* ordered HgS$_{0.5}$Se$_{0.5}$ (space group P3m1), (0001) biaxial strain, ε = +1.2%: DFT (LDA) computed VBM–CBM gap 0.0 eV
* SnZrSe$_{4}$ (space group P$\bar{4}$m2), at p = 4 GPa: DFT (PBE) computed VBM–CBM gap 0.0 eV
* Li$_{3}$Fe$_{3}$Se$_{4}$ (space group Cm): DFT (PBEsol) (remark: not the ground state) computed VBM–CBM gap 0.0 eV
* ordered Na$_{0.8}$Li$_{0.2}$H (space group I4/mmm): DFT (r2SCAN) computed VBM–CBM gap 4.3 eV